DFT results

Compound & Symmetry & Method & Remark & Result \\
\hline
Ag$_{3}$PSe$_{4}$ & #215 & LDA & without LO-TO splitting & highest phonon wavenumber at q = 0 (without LO–TO splitting) 348 cm^-1 \\
RbK₃Na₂As₂ & P3m1, No. 156 & N12-SX & - & calculated band gap E$_{g}$ 0.67 eV \\